DFT results

When Zr4C2TeSe (space group P-6m2, No. 187) is calculated with HISS, the density of states N(E) averaged over approximately E_F ± 0.2 eV is 0.175 states/eV per atom.
We ran MACE-MPA-0 (machine-learned potential) on Cd2BeZnS2Se2 (space group Pm) and found that its enthalpy of formation is -0.7 eV atom⁻¹.
We ran DFT (r2SCAN) on Cu2In2SeSTe2 (space group C2, No. 5) and found that its frequency of the lowest Γ-point optical mode (negative values denote imaginary frequencies) is 55.89 1/cm.
We ran r2SCAN-L on TiMo3S6Te2 (space group P3m1) (-1.5% biaxial strain in the (0001) plane) and found that its density of states N(E) averaged over approximately E_F ± 0.4 eV is 0.174 states/eV per atom.
When Sr2CdAsSb (space group Cmc21) is calculated with DFT-PBEsol, the enthalpy of formation is -0.9 eV atom⁻¹.
We ran DFT (r2SCAN) on K2AgNbO4 (space group I-4, No. 82) and found that its calculated band gap E_g is 2.7 eV.
When Y2ZnPd3 (space group R-3m, No. 166) is calculated with PET-OMat-S (machine-learned potential), the V/N is 19 Å³/atom.
When FrYSe2 (space group R-3m, No. 166) is calculated with HISS, the bulk modulus B_0 is 39 GPa.
We ran DFT (r2SCAN) on LaZn (space group Imma, No. 74) and found that its density of states N(E) averaged over approximately E_F ± 0.2 eV is 0.820 states/eV per atom, its mean Fermi speed is 4.002 10⁵ m/s, its ħω_p (directional average) is 4.266 eV and its directionally averaged resistivity–mean free path product is 14.34 10⁻¹⁶ Ω m².
We ran r2SCAN+D3(BJ)-ATM on CsNaPdH2 (space group I4mm) (-1.5% biaxial strain in the (001) plane) (remark: without LO-TO splitting) and found that its highest phonon wavenumber at q = 0 (without LO–TO splitting) is 1769 1/cm.
We ran HISS+SOC on Ga4GeSb2Te (space group I-42m, No. 121) and found that its V/N is 27 Å³/atom.
We ran DD-RSH-CAM on SiN2 (space group Pa-3) (+1.5% uniaxial strain along [110]) and found that its calculated lowest direct bandgap is 8.034 eV.
When K5H4Cl (space group Immm, No. 71) is calculated with DFT (LDA) (remark: doubtful: it includes the strain energy of another functional's geometry), the enthalpy of formation is -0.6 eV atom⁻¹.
When SbRh3 (space group Pm-3m) is calculated with SCAN, the enthalpy of formation is -0.3 eV atom⁻¹.
When Fe2PbO4 spinel is calculated with WC (remark: not the ground state), the calculated band gap E_g is 0.0 eV.
We ran hybrid DFT (HSE06) on AgCuF6 (space group R-3, No. 148) (remark: doubtful: two programs disagree under PBEsol) and found that its calculated band gap E_g is 2.5 eV.
When tantalum tetratelluride (space group P4/mcc, No. 124) (strained +2.25% in shear between [110] and [001]) is calculated with hybrid DFT (HSE06), the total energy per atom referenced to zero strain is 0.719 meV per atom and the shear stress σ_s is 0.343 GPa.
When aluminum antimonate (space group Cmmm, No. 65) is calculated with hybrid DFT (HSE06), the calculated lowest direct bandgap is 3.745 eV.
When LuTi2Al4 (space group I4/mmm) is calculated with PET-OMAD-S (machine-learned potential), the bulk modulus B_0 is 89 GPa.
We ran DFT (LDA) on 2H-tin disulfide (space group P-3m1, No. 164) (strained +1.5% in shear between [1-100] and [0001]) and found that its total energy per atom referenced to zero strain is 0.168 meV per atom and its shear stress σ_s is 0.164 GPa.
When Hf3TaRh4 (space group Cm, No. 8) is calculated with DFT (r2SCAN), the polycrystalline longitudinal elastic wave velocity v_l is 4.265 km s⁻¹, the polycrystalline transverse sound velocity is 1.746 km s⁻¹ and the θ_D from elastic constants is 228.2 K.
When In3Ga3Al2Sb8 (space group R3m, No. 160) is calculated with DFT-PBEsol, the bulk modulus B_0 is 48 GPa.
When GaAl2SbP2 (space group Cm, No. 8) is calculated with hybrid DFT (HSE06) (remark: doubtful: it includes the strain energy of another functional's geometry), the enthalpy of formation is -0.5 eV atom⁻¹.
When AsSeBr (space group P3m1) is calculated with HLE16, the CBM effective mass is 0.48 m_e.
When YLuInF7 (space group Amm2, No. 38) (lattice fixed to that of LuScInF7) is calculated with HISS, the calculated band gap E_g is 5.0 eV.
When AgAl (space group P4mm, No. 99) is calculated with DFT (r2SCAN), the cell parameter a is 2.866 angstrom, the cell length c is 16.03 angstrom, the mass density is 6.800 g cm⁻³ and the mean nearest-neighbour (NN) spacing is 2.818 angstrom.
We ran DFT (r2SCAN) on Al3B2As5 (space group Imm2, No. 44) (lattice fixed to that of Ga3B2As5) (remark: without LO-TO splitting) and found that its highest phonon wavenumber at q = 0 (without LO–TO splitting) is 606 1/cm.
We ran MACE-MPA-0 (machine-learned potential) on LaAg2GaS4 (space group I-4) and found that its frequency of the lowest Γ-point optical mode (negative values denote imaginary frequencies) is 27.29 1/cm.
When V2MnRu3 (space group P4/mmm, No. 123) is calculated with DFT-PBEsol (remark: not the ground state), the V/N is 13 Å³/atom.
We ran PET-OMAD-S (machine-learned potential) on Sr3Ag2Mg2P4 (space group P-3m1, No. 164) (biaxial ε_∥ = +2%, (10-10) plane) and found that its total energy per atom referenced to zero strain is 6.094 meV per atom and its average in-plane stress (tensile positive) is 2.095 GPa.
We ran MACE-MPA-0 (machine-learned potential) on cadmium stannate (space group Pbam, No. 55) (biaxial ε_∥ = +1.2%, (100) plane) (remark: without LO-TO splitting) and found that its highest phonon wavenumber at q = 0 (without LO–TO splitting) is 571 1/cm.
We ran DFT-PBEsol on InGa2NSb2 (space group Cm) and found that its θ_D from elastic constants is 252.0 K.